Calculated properties

- Sr4H4I3Br [P3m1]: DFT (r2SCAN) r2SCAN high-frequency relative permittivity 3.35
- NaCl-type BaS: DFT (r2SCAN) r2SCAN high-frequency relative permittivity 4.41; vs observed: electronic permittivity 4.64 (rock-salt)
- CaMgTe2 [R-3m]: DFT (r2SCAN) r2SCAN high-frequency relative permittivity 6.60
- Ac3AlO6 [Cmc21]: DFT (r2SCAN) r2SCAN high-frequency relative permittivity 3.70
- FrB3O5 [P2_12_12_1]: DFT (r2SCAN) r2SCAN high-frequency relative permittivity 2.53
- Ruddlesden-Popper Ba2ZrO4 [I4/mmm]: DFT (r2SCAN) r2SCAN high-frequency relative permittivity 4.15
- TlPbOF [Pmc2_1]: DFT (r2SCAN) r2SCAN high-frequency relative permittivity 5.36
- Tl2MgS2 [P-3m1]: DFT (r2SCAN) r2SCAN high-frequency relative permittivity 7.20
- LiLuMgN2 [P3m1]: DFT (r2SCAN) r2SCAN high-frequency relative permittivity 6.17
- TlF [Fm-3m]: DFT (r2SCAN) r2SCAN high-frequency relative permittivity 4.39
- CsHS [I4/m]: DFT (r2SCAN) r2SCAN high-frequency relative permittivity 3.32
- IrSi3P3 [P1]: DFT (r2SCAN) r2SCAN high-frequency relative permittivity 15.39
- TlBAs2 [I-42d]: DFT (r2SCAN) r2SCAN high-frequency relative permittivity 17.88
- Na3BP2 [C2/m]: DFT (r2SCAN) r2SCAN high-frequency relative permittivity 4.84
- CsI2O5F [Cm]: DFT (r2SCAN) r2SCAN high-frequency relative permittivity 3.14
- Tl2MgCl4 [I4/mmm]: DFT (r2SCAN) r2SCAN high-frequency relative permittivity 3.59
- TlZnMoO4(OH) [C2/m]: DFT (r2SCAN) r2SCAN high-frequency relative permittivity 3.49
- Rb2TiNF3 [Imm2]: DFT (r2SCAN) r2SCAN high-frequency relative permittivity 2.72
- CsCuS [Cmcm]: DFT (r2SCAN) r2SCAN high-frequency relative permittivity 3.79
- CsMoO2(AsO4) [Fddd]: DFT (r2SCAN) r2SCAN high-frequency relative permittivity 3.28
- CsBi2ClF6 [Imm2]: DFT (r2SCAN) r2SCAN high-frequency relative permittivity 3.06
- K3NaMgCl6 [R-3c]: DFT (r2SCAN) r2SCAN high-frequency relative permittivity 2.43
- Sr2LaAlO5 [Fmmm]: DFT (r2SCAN) r2SCAN high-frequency relative permittivity 3.76
- Rb2(NO2)Br [Cm]: DFT (r2SCAN) r2SCAN high-frequency relative permittivity 2.27
- MoP2Se2 [P6_3/mmc]: DFT (r2SCAN) r2SCAN high-frequency relative permittivity 11.60
- SrBeSiO4 [I-4]: DFT (r2SCAN) r2SCAN high-frequency relative permittivity 2.72
- Ba2NF [I4_1/amd]: DFT (r2SCAN) r2SCAN high-frequency relative permittivity 6.26
- ordered K0.5Na0.5MgAs [P4mm]: DFT (r2SCAN) r2SCAN high-frequency relative permittivity 6.33
- K2AuNbO4 [Amm2]: DFT (r2SCAN) r2SCAN high-frequency relative permittivity 4.85
- Cs2TlInCl6 [P2_1/c]: DFT (r2SCAN) r2SCAN high-frequency relative permittivity 3.13
- TlBa2I5 [I4/mcm]: DFT (r2SCAN) r2SCAN high-frequency relative permittivity 4.39
- Cs2MgSiO4 [Cmc2_1]: DFT (r2SCAN) r2SCAN high-frequency relative permittivity 2.73